Relaxed structures from a DFT study of these cases:
- B on Si's site with added H near the interface of pseudomorphic Si0.75Ge0.25 on Si(001)
- B on Si's site near the interface of pseudomorphic Si0.75Ge0.25 on Si(001)

They can include metastable forms and reference structures, such as a clean host or a free molecule. Learned potentials proposed many of the starting structures, and made any amorphous part.

A periodic cell (BGe30HSi209, charge -2), relaxed in r2SCAN:
241
Lattice="12.174 0 0 0 12.174 0 0 0 32.9198" pbc="T T T"
Si 7.917 0.596 0.689
Si 11.567 1.852 0.694
Si 3.04 3.03 0.71
Si 6.681 4.284 0.689
Ge 10.345 5.473 0.716
Si 1.83 6.682 0.711
Si 5.47 7.922 0.707
Ge 9.121 9.132 0.716
Ge 0.63 10.306 0.693
Si 4.271 11.563 0.716
Ge 0.014 0.024 2.091
Si 3.659 1.214 2.083
Ge 7.31 2.441 2.085
Si 10.969 3.631 2.108
Si 2.407 4.848 2.063
Si 6.105 6.106 2.058
Si 9.749 7.307 2.123
Si 1.229 8.477 2.112
Si 4.856 9.736 2.09
Si 8.473 10.977 2.092
Ge 4.248 5.498 3.442
Si 7.909 6.711 3.441
Si 1.864 0.612 3.472
Si 5.469 1.799 3.465
Si 9.163 3.031 3.48
Si 0.603 4.277 3.462
Si 11.578 7.896 3.481
Si 3.039 9.137 3.471
Si 6.67 10.354 3.466
Ge 10.306 11.569 3.502
Si 6.087 0.005 4.844
Si 3.61 7.321 4.846
Si 7.294 8.517 4.795
Si 10.971 9.711 4.835
Si 2.465 10.975 4.83
Si 9.719 1.246 4.898
Ge 1.208 2.437 4.873
Ge 4.867 3.627 4.88
Ge 8.53 4.879 4.858
Si 0.002 6.078 4.861
Si 7.886 0.644 6.228
Si 1.82 6.687 6.23
Ge 5.478 7.889 6.212
Ge 9.132 9.085 6.21
Ge 0.618 10.373 6.23
Si 4.259 11.62 6.207
Si 11.532 1.832 6.277
Si 3.028 3.054 6.29
Si 6.703 4.257 6.269
Si 10.378 5.47 6.258
Si 12.17 0.033 7.65
Si 3.652 1.23 7.626
Si 7.3 2.444 7.627
Si 10.953 3.656 7.646
Si 2.425 4.883 7.629
Si 6.076 6.057 7.633
Si 9.717 7.254 7.627
Si 1.206 8.503 7.589
Ge 4.879 9.792 7.608
Ge 8.534 10.981 7.623
Si 1.83 0.638 8.997
Si 5.472 1.863 8.988
Si 9.119 3.041 9.005
Si 0.609 4.275 9.006
Si 4.256 5.453 8.996
Si 7.898 6.657 8.984
Ge 11.551 7.923 9.008
Ge 3.002 9.152 9.007
Si 6.706 10.365 9.013
Si 10.371 11.584 9.031
Ge 6.113 0.039 10.388
Si 9.726 1.222 10.375
Si 1.248 2.463 10.366
Si 4.861 3.653 10.39
Si 8.476 4.853 10.366
Si 0.019 6.084 10.391
Ge 3.653 7.276 10.417
Ge 7.307 8.511 10.386
Si 10.947 9.77 10.418
Si 2.374 10.994 10.382
Ge 10.313 5.521 11.744
Si 7.946 0.647 11.799
Ge 11.584 1.811 11.751
Si 3.039 3.065 11.769
Si 6.677 4.271 11.768
Si 1.801 6.684 11.8
Si 5.492 7.882 11.806
Si 9.131 9.171 11.786
Si 0.603 10.352 11.775
Ge 4.216 11.587 11.774
Si 7.321 2.474 13.146
Si 1.231 8.534 13.133
Si 3.603 1.25 13.157
Ge 10.949 3.671 13.184
Si 2.441 4.877 13.157
Si 6.08 6.074 13.179
Si 9.69 7.349 13.151
Ge 4.872 9.719 13.195
Si 8.521 10.984 13.156
Si 0.005 12.148 13.164
Si 1.82 0.579 14.525
Ge 5.469 1.844 14.532
Si 0.641 4.272 14.526
Si 4.241 5.499 14.55
Si 7.899 6.715 14.539
Ge 11.546 7.959 14.521
Si 10.346 11.573 14.514
Si 9.092 3.104 14.56
Si 3.01 9.114 14.563
Si 6.728 10.368 14.557
Ge 9.711 1.236 15.911
Ge 1.225 2.431 15.918
Si 4.869 3.696 15.927
Si 8.527 4.926 15.941
Ge 0.015 6.081 15.937
Si 3.623 7.311 15.944
Si 7.307 8.534 15.914
Si 10.931 9.795 15.924
Si 2.415 10.944 15.913
Si 6.074 12.162 15.924
Si 7.87 0.608 17.3
Si 11.551 1.85 17.311
Si 3.072 3.067 17.301
Si 6.699 4.292 17.281
Si 10.335 5.542 17.341
Si 5.473 7.928 17.27
Si 9.129 9.14 17.286
Si 0.589 10.359 17.289
Si 4.241 11.558 17.273
Si 1.809 6.753 17.356
Si 12.156 0.013 18.641
Si 3.655 1.218 18.64
Si 7.295 2.453 18.64
Si 6.125 6.119 18.645
Si 4.819 9.728 18.644
Si 8.495 10.957 18.641
Si 10.94 3.678 18.65
Si 2.456 4.896 18.652
Si 9.884 7.425 18.724
Si 1.027 8.531 18.727
B 11.475 8.169 19.802
Si 1.827 0.593 19.995
Si 5.479 1.826 20.006
Si 9.128 3.036 20.008
Si 0.634 4.218 19.986
Si 4.293 5.491 20.008
Si 7.981 6.736 19.986
Si 2.963 9.117 19.987
Si 6.666 10.333 19.999
Si 10.339 11.543 19.997
H 11.812 7.129 20.564
Si 10.991 9.616 21.195
Si 8.517 4.877 21.346
Si 9.738 1.198 21.36
Si 1.224 2.409 21.37
Si 4.876 3.652 21.365
Si 3.652 7.315 21.351
Si 7.303 8.516 21.365
Si 2.436 10.944 21.366
Si 6.087 12.168 21.359
Si 0.08 5.873 21.533
Si 7.916 0.595 22.72
Si 11.564 1.806 22.721
Si 3.049 3.037 22.724
Si 6.704 4.258 22.721
Si 5.477 7.91 22.72
Si 9.178 9.117 22.659
Si 0.573 10.305 22.656
Si 4.263 11.559 22.72
Si 10.315 5.446 22.759
Si 1.876 6.694 22.766
Si 3.656 1.208 24.082
Si 7.309 2.424 24.079
Si 10.958 3.62 24.097
Si 2.449 4.846 24.104
Si 6.088 6.082 24.082
Si 9.739 7.312 24.074
Si 1.211 8.53 24.077
Si 4.874 9.734 24.081
Si 8.549 10.928 24.053
Si 12.167 12.131 24.05
Si 1.818 0.587 25.422
Si 5.484 1.816 25.442
Si 0.61 4.249 25.45
Si 7.918 6.69 25.439
Si 11.568 7.903 25.441
Si 3.046 9.127 25.438
Si 6.715 10.332 25.426
Si 10.351 11.552 25.436
Si 9.127 3.025 25.457
Si 4.276 5.464 25.458
Si 9.744 1.197 26.811
Si 1.218 2.414 26.798
Si 4.881 3.635 26.811
Si 8.522 4.86 26.805
Si 0.001 6.078 26.808
Si 3.653 7.298 26.8
Si 7.31 8.512 26.802
Si 10.96 9.729 26.803
Si 2.438 10.95 26.8
Si 6.098 12.157 26.793
Si 7.914 0.595 28.165
Si 11.57 1.817 28.169
Si 3.047 3.03 28.16
Si 6.7 4.249 28.171
Si 10.347 5.466 28.167
Si 1.83 6.69 28.164
Si 5.481 7.904 28.158
Si 9.134 9.123 28.166
Si 0.614 10.341 28.163
Si 4.267 11.557 28.158
Si 3.659 1.21 29.527
Si 7.306 2.421 29.531
Si 10.959 3.644 29.533
Si 2.438 4.861 29.521
Si 6.08 6.077 29.526
Si 9.735 7.293 29.524
Si 1.223 8.517 29.526
Si 4.874 9.729 29.52
Si 8.523 10.949 29.532
Si 0.008 12.165 29.527
Si 1.833 0.603 30.891
Si 5.479 1.821 30.899
Si 9.129 3.033 30.893
Si 0.618 4.258 30.889
Si 4.257 5.473 30.895
Si 7.904 6.691 30.884
Si 11.566 7.902 30.878
Si 3.055 9.12 30.888
Si 6.692 10.344 30.89
Si 10.354 11.567 30.886
Si 8.497 4.86 32.238
Si 0.021 6.09 32.245
Si 7.276 8.509 32.243
Si 10.955 9.729 32.222
Si 2.475 10.955 32.241
Si 9.746 1.212 32.261
Si 1.223 2.432 32.253
Si 4.86 3.647 32.261
Si 3.65 7.298 32.265
Si 6.089 12.165 32.258

A periodic cell (BGe30HSi209), relaxed in r2SCAN:
241
Lattice="12.174 0 0 0 12.174 0 0 0 32.9198" pbc="T T T"
Si 7.909 0.598 0.689
Si 11.558 1.853 0.693
Si 3.033 3.031 0.712
Si 6.675 4.285 0.691
Ge 10.338 5.474 0.715
Si 1.824 6.683 0.71
Si 5.464 7.924 0.706
Ge 9.115 9.134 0.714
Ge 0.622 10.309 0.693
Si 4.263 11.564 0.716
Ge 0.009 0.026 2.09
Si 3.656 1.215 2.083
Ge 7.306 2.443 2.085
Si 10.965 3.633 2.107
Si 2.404 4.85 2.064
Si 6.102 6.108 2.057
Si 9.747 7.309 2.121
Si 1.227 8.48 2.11
Si 4.853 9.738 2.089
Si 8.47 10.978 2.09
Ge 4.247 5.497 3.442
Si 7.908 6.71 3.44
Si 1.86 0.61 3.471
Si 5.467 1.798 3.465
Si 9.16 3.029 3.48
Si 0.601 4.275 3.463
Si 11.578 7.895 3.479
Si 3.037 9.136 3.469
Si 6.668 10.353 3.464
Ge 10.304 11.568 3.5
Si 6.087 0.004 4.844
Si 3.612 7.32 4.846
Si 7.295 8.518 4.795
Si 10.973 9.711 4.833
Si 2.465 10.974 4.83
Si 9.72 1.244 4.897
Ge 1.21 2.435 4.873
Ge 4.869 3.627 4.88
Ge 8.531 4.879 4.857
Si 0.004 6.078 4.86
Si 7.888 0.641 6.228
Si 1.823 6.683 6.23
Ge 5.48 7.887 6.21
Ge 9.135 9.082 6.207
Ge 0.619 10.368 6.229
Si 4.261 11.616 6.207
Si 11.536 1.825 6.275
Si 3.031 3.05 6.288
Si 6.707 4.254 6.267
Si 10.382 5.465 6.255
Si 0.002 0.028 7.65
Si 3.658 1.226 7.626
Si 7.305 2.441 7.626
Si 10.96 3.651 7.643
Si 2.431 4.879 7.63
Si 6.082 6.055 7.629
Si 9.725 7.251 7.623
Si 1.211 8.5 7.589
Ge 4.885 9.788 7.607
Ge 8.541 10.978 7.619
Si 1.837 0.63 8.998
Si 5.479 1.857 8.988
Si 9.128 3.032 9.002
Si 0.615 4.266 9.007
Si 4.265 5.448 8.994
Si 7.907 6.651 8.979
Ge 11.557 7.916 9.007
Ge 3.009 9.145 9.007
Si 6.714 10.36 9.009
Si 10.377 11.577 9.03
Ge 6.125 0.033 10.386
Si 9.734 1.215 10.377
Si 1.254 2.454 10.367
Si 4.871 3.65 10.389
Si 8.492 4.846 10.359
Si 0.028 6.077 10.39
Ge 3.664 7.271 10.415
Ge 7.32 8.506 10.381
Si 10.956 9.763 10.416
Si 2.386 10.987 10.384
Ge 10.325 5.51 11.741
Si 7.956 0.637 11.803
Ge 11.591 1.799 11.755
Si 3.047 3.059 11.764
Si 6.695 4.259 11.759
Si 1.813 6.674 11.797
Si 5.507 7.875 11.799
Si 9.141 9.162 11.785
Si 0.611 10.345 11.774
Ge 4.233 11.579 11.772
Si 3.622 1.247 13.149
Si 7.332 2.467 13.145
Si 9.703 7.338 13.147
Si 1.244 8.526 13.127
Ge 10.958 3.662 13.185
Si 2.447 4.866 13.158
Si 6.109 6.065 13.162
Ge 4.901 9.713 13.193
Si 8.534 10.973 13.162
Si 0.012 12.135 13.171
Si 1.833 0.587 14.514
Ge 5.482 1.835 14.533
Si 0.645 4.26 14.534
Si 4.276 5.472 14.521
Si 7.916 6.704 14.54
Ge 11.56 7.948 14.514
Si 3.03 9.108 14.546
Si 10.354 11.557 14.529
Si 9.103 3.092 14.563
Si 6.751 10.351 14.574
Ge 9.719 1.225 15.917
Ge 1.228 2.418 15.928
Si 4.877 3.684 15.93
Si 8.534 4.915 15.944
Ge 0.001 6.074 15.939
Si 3.688 7.299 15.891
Si 7.352 8.517 15.935
Si 10.934 9.762 15.932
Si 2.454 10.955 15.886
Si 6.094 12.157 15.926
Si 0.603 10.406 17.242
Si 7.883 0.597 17.311
Si 11.553 1.829 17.323
Si 3.074 3.059 17.306
Si 6.704 4.278 17.286
Si 1.89 6.665 17.27
Si 5.501 7.916 17.269
Si 9.167 9.097 17.344
Si 4.26 11.565 17.273
Si 10.332 5.513 17.363
Si 1.424 8.602 18.494
Si 3.658 1.218 18.647
Si 7.299 2.441 18.65
Si 6.101 6.099 18.649
Si 4.892 9.745 18.629
Si 12.163 0.001 18.672
Si 10.948 3.656 18.665
Si 2.439 4.868 18.68
Si 8.523 10.947 18.652
Si 9.853 7.343 18.808
H 0.174 8.165 19.416
Si 1.819 0.639 20.007
Si 5.477 1.826 20.013
Si 9.127 3.02 20.02
Si 0.571 4.333 20.026
Si 4.273 5.489 20.016
Si 7.926 6.695 20.018
Si 3.088 9.162 20.034
Si 6.703 10.339 20.016
Si 10.356 11.486 20.026
B 11.308 7.827 20.193
Si 12.061 6.238 21.282
Si 10.955 9.552 21.28
Si 9.74 1.172 21.363
Si 1.192 2.476 21.362
Si 4.858 3.652 21.373
Si 8.505 4.853 21.376
Si 3.629 7.3 21.378
Si 7.285 8.506 21.382
Si 2.409 10.979 21.375
Si 6.079 12.168 21.369
Si 7.907 0.596 22.729
Si 11.553 1.821 22.72
Si 3.023 3.051 22.724
Si 6.681 4.253 22.735
Si 10.336 5.486 22.714
Si 1.752 6.713 22.684
Si 5.455 7.911 22.737
Si 9.127 9.112 22.718
Si 0.559 10.301 22.68
Si 4.247 11.567 22.729
Si 3.635 1.221 24.083
Si 7.294 2.425 24.087
Si 10.945 3.655 24.073
Si 2.396 4.889 24.056
Si 6.069 6.082 24.091
Si 9.716 7.293 24.092
Si 1.205 8.524 24.082
Si 4.854 9.74 24.092
Si 8.52 10.942 24.08
Si 12.155 12.146 24.053
Si 1.804 0.594 25.427
Si 5.464 1.821 25.444
Si 9.121 3.044 25.44
Si 0.593 4.261 25.438
Si 4.228 5.481 25.43
Si 11.55 7.91 25.442
Si 3.027 9.131 25.447
Si 6.689 10.341 25.442
Si 10.34 11.562 25.441
Si 7.895 6.689 25.454
Si 9.732 1.217 26.803
Si 1.203 2.428 26.792
Si 4.848 3.653 26.794
Si 8.505 4.861 26.809
Si 12.159 6.085 26.805
Si 3.637 7.303 26.802
Si 7.292 8.518 26.81
Si 10.946 9.736 26.805
Si 2.422 10.957 26.804
Si 6.076 12.169 26.803
Si 7.901 0.607 28.162
Si 11.557 1.827 28.166
Si 3.03 3.037 28.158
Si 6.674 4.255 28.163
Si 10.333 5.472 28.167
Si 1.814 6.695 28.165
Si 5.465 7.907 28.163
Si 9.12 9.131 28.168
Si 0.599 10.346 28.166
Si 4.249 11.563 28.166
Si 12.17 0 29.525
Si 3.644 1.218 29.529
Si 7.287 2.43 29.527
Si 10.947 3.651 29.534
Si 2.426 4.867 29.522
Si 6.069 6.081 29.526
Si 9.725 7.299 29.524
Si 1.212 8.522 29.528
Si 4.861 9.733 29.521
Si 8.512 10.959 29.529
Si 1.82 0.607 30.892
Si 5.465 1.824 30.899
Si 9.114 3.038 30.888
Si 0.607 4.262 30.89
Si 4.246 5.475 30.895
Si 7.894 6.694 30.882
Si 11.555 7.906 30.878
Si 3.044 9.123 30.889
Si 6.683 10.348 30.886
Si 10.343 11.572 30.885
Si 8.489 4.865 32.238
Si 0.013 6.096 32.246
Si 7.269 8.514 32.242
Si 10.947 9.735 32.222
Si 2.466 10.959 32.241
Si 9.735 1.218 32.258
Si 1.214 2.436 32.255
Si 4.851 3.652 32.263
Si 3.643 7.301 32.265
Si 6.08 12.169 32.258

A periodic cell (BGe30HSi209), relaxed in r2SCAN:
241
Lattice="12.174 0 0 0 12.174 0 0 0 32.9198" pbc="T T T"
Si 7.921 0.606 0.686
Si 11.572 1.859 0.691
Si 3.045 3.038 0.707
Si 6.689 4.294 0.688
Ge 10.351 5.481 0.713
Si 1.837 6.69 0.705
Si 5.477 7.932 0.701
Ge 9.129 9.142 0.712
Ge 0.635 10.316 0.688
Si 4.276 11.572 0.711
Ge 0.018 0.031 2.088
Si 3.664 1.221 2.079
Ge 7.315 2.45 2.083
Si 10.975 3.638 2.105
Si 2.413 4.856 2.06
Si 6.112 6.115 2.054
Si 9.756 7.315 2.118
Si 1.235 8.486 2.106
Si 4.862 9.744 2.085
Si 8.478 10.985 2.087
Ge 4.254 5.503 3.438
Si 7.916 6.716 3.438
Si 1.868 0.616 3.468
Si 5.474 1.804 3.462
Si 9.167 3.035 3.477
Si 0.608 4.281 3.46
Si 11.585 7.901 3.476
Si 3.044 9.141 3.465
Si 6.675 10.358 3.461
Ge 10.311 11.574 3.497
Si 6.091 0.008 4.841
Si 3.615 7.324 4.842
Si 7.298 8.522 4.793
Si 10.976 9.715 4.831
Si 2.469 10.979 4.827
Si 9.723 1.249 4.895
Ge 1.212 2.44 4.871
Ge 4.872 3.632 4.877
Ge 8.535 4.883 4.855
Si 0.007 6.083 4.858
Si 7.89 0.645 6.226
Si 1.825 6.688 6.227
Ge 5.482 7.889 6.209
Ge 9.137 9.086 6.206
Ge 0.622 10.373 6.226
Si 4.263 11.62 6.204
Si 11.537 1.831 6.274
Si 3.033 3.055 6.286
Si 6.709 4.258 6.265
Si 10.384 5.47 6.254
Si 0.001 0.032 7.647
Si 3.657 1.229 7.623
Si 7.303 2.444 7.625
Si 10.957 3.656 7.643
Si 2.429 4.882 7.627
Si 6.079 6.056 7.629
Si 9.722 7.254 7.622
Si 1.21 8.504 7.586
Ge 4.883 9.791 7.604
Ge 8.538 10.98 7.618
Si 1.835 0.633 8.996
Si 5.476 1.858 8.986
Si 9.123 3.037 9.004
Si 0.613 4.271 9.005
Si 4.26 5.448 8.995
Si 7.902 6.654 8.979
Ge 11.555 7.92 9.005
Ge 3.006 9.148 9.003
Si 6.71 10.361 9.007
Si 10.375 11.58 9.027
Ge 6.116 0.033 10.385
Si 9.729 1.217 10.373
Si 1.25 2.457 10.365
Si 4.862 3.646 10.39
Si 8.48 4.85 10.363
Si 0.022 6.08 10.388
Ge 3.656 7.273 10.412
Ge 7.311 8.507 10.381
Si 10.951 9.766 10.413
Si 2.38 10.988 10.381
Ge 10.316 5.515 11.74
Si 7.949 0.637 11.797
Ge 11.587 1.801 11.75
Si 3.04 3.052 11.77
Si 6.679 4.264 11.764
Si 1.805 6.677 11.796
Si 5.494 7.878 11.799
Si 9.134 9.163 11.78
Si 0.606 10.345 11.772
Ge 4.223 11.578 11.772
Si 7.319 2.465 13.139
Si 9.694 7.343 13.147
Si 1.232 8.527 13.13
Si 3.603 1.234 13.161
Ge 10.951 3.664 13.179
Si 2.441 4.867 13.153
Si 6.08 6.071 13.171
Ge 4.88 9.712 13.195
Si 8.524 10.972 13.155
Si 0.006 12.137 13.166
Si 1.819 0.559 14.536
Ge 5.47 1.833 14.53
Si 0.641 4.261 14.523
Si 4.243 5.49 14.543
Si 7.898 6.71 14.53
Ge 11.548 7.95 14.52
Si 10.349 11.554 14.515
Si 9.092 3.091 14.551
Si 3.013 9.109 14.556
Si 6.736 10.355 14.564
Ge 9.706 1.22 15.897
Ge 1.224 2.419 15.914
Si 4.867 3.687 15.92
Si 8.52 4.916 15.925
Ge 0.014 6.071 15.932
Si 3.626 7.308 15.93
Si 7.323 8.52 15.925
Si 10.939 9.778 15.933
Si 2.406 10.919 15.93
Si 6.075 12.152 15.924
Si 7.873 0.592 17.297
Si 11.547 1.815 17.293
Si 3.07 3.06 17.295
Si 6.696 4.283 17.273
Si 10.325 5.521 17.323
Si 1.816 6.746 17.341
Si 5.471 7.924 17.26
Si 9.149 9.112 17.306
Si 0.589 10.31 17.323
Si 4.238 11.552 17.27
Si 3.65 1.217 18.635
Si 7.293 2.442 18.631
Si 10.928 3.648 18.614
Si 2.442 4.893 18.639
Si 6.112 6.115 18.631
Si 4.821 9.725 18.637
Si 8.505 10.943 18.642
Si 12.155 12.166 18.643
Si 9.905 7.38 18.751
Si 1.006 8.46 18.775
B 11.53 7.943 19.947
Si 1.809 0.638 19.993
Si 5.475 1.825 19.996
Si 9.126 3.019 19.996
Si 0.577 4.299 19.955
Si 4.281 5.489 19.997
Si 7.966 6.721 19.973
Si 2.955 9.135 19.979
Si 6.668 10.332 19.994
Si 10.355 11.491 20.007
Si 11.821 6.227 20.974
Si 11.016 9.535 21.195
Si 9.745 1.176 21.344
Si 8.485 4.861 21.333
Si 3.722 7.354 21.329
Si 1.191 2.481 21.351
Si 4.868 3.656 21.353
Si 7.332 8.522 21.355
Si 2.433 10.977 21.355
Si 6.091 12.171 21.353
H 0.87 6.418 22.028
Si 0.576 10.319 22.642
Si 7.92 0.603 22.711
Si 11.558 1.822 22.704
Si 3.04 3.05 22.702
Si 6.686 4.257 22.718
Si 10.316 5.506 22.661
Si 5.522 7.934 22.728
Si 9.19 9.132 22.662
Si 4.263 11.575 22.712
Si 2.104 6.805 22.916
Si 10.973 3.679 24.03
Si 8.556 10.946 24.047
Si 12.171 12.15 24.039
Si 3.655 1.226 24.071
Si 7.316 2.434 24.07
Si 2.474 4.838 24.126
Si 6.103 6.092 24.079
Si 9.743 7.319 24.056
Si 1.231 8.601 24.123
Si 4.888 9.758 24.079
Si 1.822 0.603 25.413
Si 5.488 1.831 25.431
Si 9.149 3.066 25.414
Si 0.602 4.273 25.436
Si 7.932 6.702 25.437
Si 11.568 7.912 25.435
Si 6.727 10.352 25.423
Si 10.358 11.572 25.427
Si 4.299 5.484 25.467
Si 3.077 9.166 25.467
Si 6.105 0.004 26.788
Si 9.755 1.234 26.783
Si 1.219 2.433 26.783
Si 4.891 3.646 26.812
Si 8.533 4.873 26.796
Si 0.007 6.096 26.805
Si 3.664 7.317 26.808
Si 7.319 8.528 26.795
Si 10.965 9.747 26.794
Si 2.449 10.986 26.813
Si 7.926 0.623 28.149
Si 11.575 1.835 28.158
Si 3.048 3.046 28.152
Si 6.712 4.263 28.168
Si 10.353 5.481 28.163
Si 1.836 6.705 28.163
Si 5.495 7.92 28.16
Si 9.141 9.14 28.16
Si 0.619 10.355 28.158
Si 4.281 11.581 28.165
Si 0.012 0.008 29.518
Si 3.664 1.231 29.527
Si 7.314 2.436 29.528
Si 10.966 3.658 29.529
Si 2.444 4.874 29.518
Si 6.092 6.09 29.522
Si 9.743 7.309 29.519
Si 1.229 8.533 29.523
Si 4.883 9.745 29.517
Si 8.532 10.972 29.517
Si 1.837 0.615 30.885
Si 5.485 1.837 30.896
Si 9.137 3.045 30.889
Si 0.624 4.27 30.886
Si 4.265 5.484 30.889
Si 7.913 6.704 30.88
Si 11.572 7.915 30.873
Si 3.063 9.133 30.883
Si 6.703 10.36 30.88
Si 10.36 11.581 30.879
Si 1.228 2.442 32.25
Si 8.505 4.873 32.235
Si 0.026 6.103 32.242
Si 7.284 8.525 32.237
Si 10.96 9.742 32.217
Si 2.479 10.967 32.236
Si 6.094 0.005 32.254
Si 9.751 1.224 32.257
Si 4.866 3.661 32.261
Si 3.657 7.309 32.26
